Crystal & Space group & Theory & Remark & Result \\
\hline
Hf₅W₂ intermetallic & R3̄m & HISS & doubtful: the cells may differ in a second way, such as a distortion that only some of them made, so their differences needn't come from the stated change & density of states within about 0.2 eV of the Fermi level 0.490 states/eV per atom \\
RePt2SSe5 & P3m1 & r2SCAN+rVV10 & - & theoretical band gap 0.00 eV \\